DFT results

Calculations on Cu3AsS4 (I-42m) (+3% uniaxial strain along [100], other dimensions held) with DFT (r2SCAN) yield a lowest q = 0 optical phonon frequency ν_opt (minus sign if imaginary) of 73.73 cm-1.
Calculations on Yb₆NbO₁₂ (#148) (on the lattice of Y6NbO12) with DFT-PBEsol (remark: doubtful: two programs disagree under PBEsol) yield a DOS within ~0.4 eV of EF of 3.412 states/eV per atom.